DFT results

We ran DFT (r2SCAN) on Pt9AuGa2 [P4/mmm] and found that its intraband plasma frequency is 4.47 eV, its r.m.s. Fermi speed is 3.52 ×10⁵ m/s, its ρλ is 9.73 ×10⁻¹⁶ Ω m², its minimum plasma energy ħω_p is 3.43 eV, its maximum plasma energy ħω_p is 4.91 eV and its figure of merit ρλ along the optimal transport axis is 8.09 ×10⁻¹⁶ Ω m².

We ran r2SCAN+rVV10 on Cs2AgAsBr6 [Fm-3m] and found that its number of electrons in occupied 4p states per As atom is 2.4, its number of electrons in occupied 4p states per Br atom is 5.5 and its occupied Br 4p band centre relative to the VBM is -2.47 eV.

When K₂LiAgSe₂ [Ibam] is calculated with r2SCAN+rVV10, the formation energy is -1.10 eV atom⁻¹.

We ran DFT (r2SCAN) on Zr₃CuC [Cmcm] and found that its reflectance trough wavelength is 470 nm and its minimum reflectance of the dip is 35 %.

We ran DFT (r2SCAN) on cation-ordered rock-salt Li₃NbO₄ and found that its bulk modulus K is 104 GPa.

We ran DFT (r2SCAN) on Y₃CoIn₃Ge₂ [P-62m] and found that its elastic tensor component C11 is 146 GPa, its elastic tensor component C12 is 46.0 GPa, its elastic tensor component C13 is 49.2 GPa, its elastic tensor component C33 is 152 GPa and its elastic tensor component C44 is 71.9 GPa.

We ran r2SCAN+rVV10 on RuOF₂ [Pca2₁] and found that its E above hull is 51 meV atom⁻¹, its cohesion energy is 4.46 eV atom⁻¹ and its density ρ is 5.73 g cm⁻³.

We ran DFT (r2SCAN) on LaNi8P5 [Pmmn] and found that its avg. Bader charge (La) is 1.54 e, its avg. Bader charge (Ni) is 0.15 e and its avg. Bader charge (P) is -0.56 e.

We ran r2SCAN+rVV10 on FrZnSbTe3 [Cmcm] and found that its average Bader volume per Fr atom is 43.5 Å³, its average Bader volume per Zn atom is 16.6 Å³, its average Bader volume per Sb atom is 24.4 Å³ and its average Bader volume per Te atom is 43.9 Å³.

We ran r2SCAN+U on Cu₂(HF)₂(HF₂)F₂ [C2/c] and found that its average Bader volume per Cu atom is 11.0 Å³, its average Bader volume per H atom is 0.9 Å³ and its average Bader volume per F atom is 15.9 Å³.

When TiTaNi4 [P4/mmm] is calculated with DFT (r2SCAN), the average Bader volume per Ti atom is 9.4 Å³, the average Bader volume per Ta atom is 12.8 Å³ and the average Bader volume per Ni atom is 13.3 Å³.

When Sr2CaAu6 [P6/mmm] is calculated with DFT (r2SCAN), the absolute value of eQV_zz/h at the calcium nucleus is 0.288 MHz and the highest NQR transition frequency for Ca is 0.062 MHz.

When BiNiSe [P213] is calculated with DFT (r2SCAN), the bulk modulus K is 90 GPa.

We ran r2SCAN + SOC on RbPO₃ [P2₁/c] and found that its SOC-corrected r2SCAN band gap is 6.06 eV.

We ran DFT (r2SCAN) on Hf₄C₃ [R-3m] and found that its ⟨ε2^inter⟩ (800–2500 nm) is 24.

When La₂In₃Al [Fmmm] is calculated with DFT (r2SCAN), the orbital-resolved DOS at EF for La 5d (eV⁻¹ per La atom) is 0.78, the orbital-resolved DOS at EF for La 4f (eV⁻¹ per La atom) is 0.083, the orbital-resolved DOS at EF for In 5s (eV⁻¹ per In atom) is 0.031, the orbital-resolved DOS at EF for In 5p (eV⁻¹ per In atom) is 0.24 and the orbital-resolved DOS at EF for Al 3p (eV⁻¹ per Al atom) is 0.26.